First-principles data

DFT (r2SCAN) gives Sn4Au2Pd in R-3m (+2% [0001] uniaxial strain) a lowest zone-center optical phonon frequency (negative if imaginary) of 22.50 cm^-1.